Computed values

crystal  symmetry  method  calculated E_gap [eV]
TaMnMg2O6  No. 1  HSE  2.56
InPt4P  No. 123  HSE  0.00
ZnAg2F5  No. 63  HSE  0.00
ZnCaSrSbP  No. 36  HSE  0.65